TiN(001)/m-HfO<sub>2</sub>(010)/TiN(001) stack with an interstitial F, in the electrode, 2.3 Å from interface 1, 9.4×10¹³ cm⁻² by r2SCAN (remark: one site in one model; the defect moves or rebonds away from this site; not checked against measurements) => E<sub>f</sub> at the electrode's E<sub>F</sub> (F<sub>2</sub> molecule reference) 0.87 eV
O vacancy in an W(110)–a-HfO<sub>2</sub>–W(110) sandwich containing 6.2 surplus O atoms per nm², in the a-HfO<sub>2</sub> dielectric, 9.6 Å from the terminating plane of the electrode at interface 1, first shell of 3 Hf, density per area 8.8×10¹³ cm⁻² by r2SCAN (remark: one site in one model; only metastable here; not checked against measurements) => E<sub>f</sub> at the electrode's E<sub>F</sub> (O<sub>2</sub> molecule reference) 6.75 eV, O scavenging energy with the electrode interior taking up this site's O interstitially (negative = energy gain) 6.82 eV, ΔE(O: this site → nearer interface), negative if favorable 2.73 eV